Simulation summary

crystal  symmetry  system  theory  ionisation energy [eV]
orthorhombic ZnGaAlO₄  Imma, orthorhombic  (001) surface, a half layer of Zn termination above 2 O, from the bulk band edges  HSE06  7.33
stannite copper manganese tin selenide  -  (110) surface, MnSnSe₂ termination above Cu₂Se₂, from the bulk band edges  r2SCAN  5.28